First-principles data

Task: estimate the HSE06 result for Fe₅PtPd₄ in P4/mmm, tetragonal.
Answer: calculated bandgap energy 0.00 eV